Computed values

Compound & System & Theory & Remark & Result \\
\hline
monoclinic gallium oxide & interstitial oxygen next to interstitial oxygen, charge -2, Ci symmetry & PBEsol at r2SCAN's lattice & - & bond length r(O–O) in the defect center 1.416 angstrom \\
(101) surface of α-cristobalite SiO$_2$ with a single-silanol density of 4.9 nm⁻² & O atom (in C2H6AlO3; bonded to O and C; accepting an H bond from O) of the adsorbed product of the step O-AlMe2* + O3 → O-AlMe(CH2-OOOH)* (earlier: AlMe3 monomer binds at O-H and loses Me as CH4), coverage 0.61 per nm² & r2SCAN+rVV10 & the product may have lower forms & bond distance R(O–O) 1.43 angstrom; O-C bond distance 1.46 angstrom; accepted H-bond length (H···acceptor, O donor) 1.88 angstrom; Δz above the uppermost heavy atom of the adsorbate-free surface 2.1 angstrom \\